compound, symmetry, system, functional, remark, substitution energy [eV]
cubic magnesium germanide, -, "substitutional Re on the Mg site (ReMg), site fraction 1/16", r2SCAN+rVV10, -, 3.76
Ga₄CaO₇, No. 15, "substitutional Be on the Ga site (BeGa) (site 2 of 2), site fraction 1/8", WC, doubtful: it includes the strain energy of another functional's geometry, 0.81
pentaniobium trisilicide, No. 69, "substitutional Ga on the Si site (GaSi) (9-fold site), site fraction 1/12", PBEsol, -, 0.92
Mg2FeTaO6, R3, "Mn substituting for Fe, 1 in 4", SOGGA, not the ground state; doubtful: it includes the strain energy of another functional's geometry, -0.87
Sr3Ga2P4, C2/c, "Ge substituting for Ga, 1 in 8", PET-OMat-S (machine-learned potential), -, 0.90
Ag2CdGeS4, Pna21, "Sn substituting for Ge, 1 in 4", SG4, doubtful: it includes the strain energy of another functional's geometry, 0.03
PbS2, Pa-3, "Al substituting for Pb, 1 in 16", HSE06, doubtful: it includes the strain energy of another functional's geometry, 0.16
8H-ZnS, P63mc, "Re substituting for Zn (site 2 of 4), 1 in 24", r2SCAN, -, 4.83
SrMgAlSn2, I-4m2, "Sb substituting for Sn, 1 in 10", r2SCAN, -, -0.44
Hf₃SSe₃Te₂, No. 156, "substitutional Sb on the S site (SbS), site fraction 1/4", rVV10, -, 2.90
Ca4SeTe3, Cmmm, "I substituting for Se, 1 in 4", PET-MAD-S 1.6+D3(BJ) (machine-learned potential), -, 0.77
MoZrN₂, No. 148, "substitutional Sc on the Zr site (ScZr) (site 2 of 2), site fraction 1/12", r2SCAN+SOC, -, -0.26
pyrite-type palladium pernitride, -, "substitutional O on the N site (ON), site fraction 1/32", PBEsol, doubtful, -0.65
MoSTe, -, "Re substituting for Mo (8-fold site) in a sheet, 1 in 12", MACE-MPA-0 (machine-learned potential), -, 1.08
Sc₅As₄Se, No. 12, "substitutional Bi on the As site (BiAs) (site 2 of 2), site fraction 1/12", HSE06, -, 2.05
Zn₂Pd₃Hf₃, No. 193, "substitutional Ni on the Zn site (NiZn), site fraction 1/8", r2SCAN+rVV10, -, 0.71
Cu₂I₃, No. 9, "substitutional Ag on the Cu site (AgCu) (site 2 of 2), site fraction 1/12", r2SCAN+SOC, doubtful: it includes the strain energy of another functional's geometry, 0.04
Hf3ZrS7Se, Pm, "V substituting for Hf (site 2 of 3), 1 in 6", SevenNet-l3i5+D3(BJ) (machine-learned potential), -, 2.98
AlB2-type zirconium diboride, -, "substitutional W on the Zr site (WZr), site fraction 1/8", AM05, doubtful: it includes the strain energy of another functional's geometry, 2.58
MoZr₂Si₂, No. 127, "substitutional C on the Si site (CSi), site fraction 1/12", r2SCAN, -, 1.98
rock-salt TiN, Fm-3m, "Sb substituting for Ti, 1 in 27", TPSS, doubtful: it includes the strain energy of another functional's geometry, 7.40
SnGe₄SiN₈, No. 82, "substitutional Al on the Ge site (AlGe), site fraction 1/8", HSE06, "doubtful: the run may have ended in a false, metastable or unconverged electronic or spin state", -0.84
Heusler AlCo₂Ti, -, "substitutional Re on the Ti site (ReTi), site fraction 1/8", OFR2, doubtful: it includes the strain energy of another functional's geometry, 1.69
BiAs₂S₄, No. 1, "substitutional Te on the Bi site (TeBi) (site 1 of 2), site fraction 1/4", r2SCAN+rVV10, -, 1.78